PBE+D3(BJ) run on trigonal Mo3 S7 Se1 W1 (space group No. 156), -1.5% strain applied along the [1-100] axis finished: energy relative to the unstrained cell = 2.897 meV/atom, uniaxial stress, positive in tension = -3.408 GPa
GGA-PBEsol run on trigonal Al1 Ga5 N6 (space group No. 156), (0001)-plane biaxial strain: -2.4% finished: energy relative to the unstrained cell = 18.68 meV/atom, mean in-plane stress, positive in tension = -11.37 GPa